Simulation summary

When antiperovskite Na₃OI is calculated with HSE06@PBE, the calculated band gap is 3.48 eV. When GaB₃N₃As [Pmm2, #25] is calculated with PBE+D3(BJ), the calculated band gap is 0.79 eV.